Simulation summary

crystal & case & functional & remark & result \\
\hline
gaseous HCOOMe & name: methyl formate & binary-encounter-Bethe (BEB) theory on Hartree-Fock orbitals with an ωB97M-V threshold & - & peak total electron-impact ionization cross section 7.23 Å² \\
gaseous CFClBrI & name: bromochlorofluoroiodomethane & binary-encounter-Bethe (BEB) theory on Hartree-Fock orbitals with an ωB97M-V threshold & not checked against measurements & peak total electron-impact ionization cross section 13.8 Å²; electron energy at the peak of the ionization cross section 69 eV \\
gaseous LaCl3(C2H4) & name: trichloro(ethylene)lanthanum & binary-encounter-Bethe (BEB) theory on Hartree-Fock orbitals with an ωB97M-V threshold & not checked against measurements; Hartree-Fock's electronic state may differ from DFT's & peak total electron-impact ionization cross section 19.0 Å²; electron energy at the peak of the ionization cross section 70 eV \\
gaseous PtBr2(CO) & name: dibromo(carbonyl)platinum & binary-encounter-Bethe (BEB) theory on Hartree-Fock orbitals with an ωB97M-V threshold & not checked against measurements; Hartree-Fock's electronic state may differ from DFT's & peak total electron-impact ionization cross section 14.9 Å²; electron energy at the peak of the ionization cross section 72 eV \\
gaseous IF6 & name: iodine hexafluoride & binary-encounter-Bethe (BEB) theory on Hartree-Fock orbitals with an ωB97M-V threshold & not checked against measurements; its ionization threshold is unsure & peak total electron-impact ionization cross section 8.53 Å²; electron energy at the peak of the ionization cross section 126 eV \\
gaseous Ti(vinyl)(OMe)3 & name: trimethoxo(vinyl)titanium & binary-encounter-Bethe (BEB) theory on Hartree-Fock orbitals with an ωB97M-V threshold & not checked against measurements; Hartree-Fock's electronic state may differ from DFT's & peak total electron-impact ionization cross section 20.6 Å²; electron energy at the peak of the ionization cross section 83 eV \\
gaseous OCH2CF3 & name: 2,2,2-trifluoroethoxyl radical & binary-encounter-Bethe (BEB) theory on Hartree-Fock orbitals with an ωB97M-V threshold & - & peak total electron-impact ionization cross section 7.44 Å² \\
gaseous GeH2I2 & name: diiodogermane & binary-encounter-Bethe (BEB) theory on Hartree-Fock orbitals with an ωB97M-V threshold & not checked against measurements & peak total electron-impact ionization cross section 14.5 Å²; electron energy at the peak of the ionization cross section 54 eV \\